{"formula": "TiAs (titanium arsenide)", "sg": "Fm-3m", "case": "-4.5% biaxial (001) strain at constant perpendicular cell length", "xc": "optB88-vdW", "DOS within ~0.2 eV of EF [states/eV per atom]": 0.728, "Fermi-surface average of vF [10⁵ m/s]": 4.592, "ΔE vs. the undeformed cell [meV per atom]": 79.83, "mean in-plane stress σ∥ (positive = tensile) [GPa]": -18.37}
{"formula": "ScTaCl8", "sg": "P2", "xc": "SevenNet-l3i5+D3(BJ) (machine-learned potential)", "VRH shear modulus G [GPa]": 6.98, "E_Hill [GPa]": 17.53}